An O atom (in C3H8AlO2; bonded to C and Al; accepting an H bond from O) of the adsorbed product of the step O-AlMe(OiPr)* + H2O → O-Al(OH)(OiPr)* + CH4 (earlier: AlMe2(OiPr) monomer binds at O-H and loses Me as CH4) on SiO₂(101) (α-cristobalite, single SiOH: 4.9 nm⁻²) (coverage 0.61 per nm²) was studied in r2SCAN ΔSCF on r2SCAN+rVV10 geometries (remark: its lab check passed, but had no case like this; the product may have lower forms), where its O 1s core-electron binding energy (CEBE) from the adsorbate-free substrate's vacuum level on a scale anchored to one measured line equals 536.84 eV, its O 1s relative binding energy (substrate line set to zero) equals -1.13 eV, its ΔBE_initial(O 1s) vs. substrate peak equals -0.98 eV and its O 1s final-state shift vs. the substrate line equals -0.15 eV.
Within HSE06 ΔSCF on r2SCAN+rVV10 geometries, a surface O atom (bonded to 4 Hf; 3.5 Å below the surface's top heavy atom) of OH-terminated amorphous HfO₂ (6.7 OH nm⁻²) (remark: its lab check passed, but had no case like this; one small patch, and a learned potential made the glass) is found to have an O 1s binding energy (referenced to the vacuum level, calibrated to one measured line) of 533.94 eV and an O 1s relative binding energy (substrate line set to zero) of -0.41 eV.